GGA-PBEsol gives Al on the Ge site (site 1 of 8) in monoclinic MoNb2TaGe8 [Pm, No. 6] (sublattice concentration 1/16) an energy of substitution of 0.73 eV.

GGA-PBEsol gives the (10-10) surface of YNi2Ge [P63/mmc] (10.5 Å film) a computed VBM–CBM gap of 0.00 eV.

MS2 predicts that a 2D form of hexagonal NiCl2 (nickel dichloride) [P63mc, No. 186] (2 layers thick) has a magnetic moment of 0.67 Bohr magnetons per atom.

GGA-PBEsol gives a 2D form of MoTe2 (molybdenum(IV) telluride) an E_vac − E_VBM of 4.93 eV.

r²SCAN gives Pd on the Pt site in cubic PtRh7 [Fm-3m, No. 225] (sublattice concentration 1/4) a density of states N(E) averaged over approximately EF ± 0.4 eV of 1.371 states/eV per atom.

rVV10 predicts that the (100) surface of TiRhCu2 [I4/mmm] (3.6 Å film) (remark: doubtful: it includes the strain energy of another functional's geometry) has a specific surface energy of 2.07 J m-2.

r2SCAN+rVV10 gives a (010)-oriented surface of monoclinic Ni2PdGe2 [Pm, No. 6] (film 12.9 angstroms in thickness) a computed VBM–CBM gap of 0.00 eV.

DD-PBE0 predicts that monoclinic Zn6S3Se2Te [Cm, No. 8] has a computed widest DOS gap near the Fermi level EF of 2.109 eV and a computed HOMO-LUMO gap of 2.109 eV.

r²SCAN predicts that FeCo3Pd2 [P-3m1] has a wavenumber of the lowest-lying optical phonon at the Brillouin zone centre (negative if imaginary) of 56.15 cm⁻¹.

HSE gives a neutral C antisite on the N site (site 1 of 3) in trigonal V2Ta2CN3 [P3m1, No. 156] (supercell of 32 atoms) a density of states N(E) averaged over approximately EF ± 0.4 eV of 0.397 states/eV per atom.

BEEF-vdW predicts that Sb substituting for Ge (site 8 of 11) in Ge11Si5 [Cm] (1 in 33) (remark: doubtful: it includes the strain energy of another functional's geometry) has an energy of substitution of 1.11 eV.

LDA predicts that cubic AuSb [Fm-3m, No. 225] has a density of states N(E) averaged over approximately EF ± 0.4 eV of 0.481 states/eV per atom.

WC gives a neutral Ru antisite on the Sn site in tetragonal SnRu2Zr [P4/mmm, No. 123] (32-atom cell, μi = μi(pure element)) (remark: doubtful: it includes the strain energy of another functional's geometry) a formation enthalpy of 2.23 eV.

r²SCAN predicts that a (11-20)-oriented surface of δ-Ni2Al3 (film 8.0 angstroms in thickness) (remark: doubtful) has a density of states N(E) averaged over approximately EF ± 0.2 eV of 0.438 states/eV per atom.

r²SCAN predicts that Ni on the Co site in tetragonal AlCoMn2 [P4mm, No. 99] (sublattice concentration 1/8) has a lattice constant a of 2.943 Å, a lattice constant c of 5.968 Å, a mean distance between the dopant and its 14 nearest neighbours of 2.692 Å and a volume change per atom of 0.261 %.

HSE predicts that Al2NP [Cm] has a computed widest DOS gap near the Fermi level EF of 0.923 eV and a computed HOMO-LUMO gap of 0.923 eV.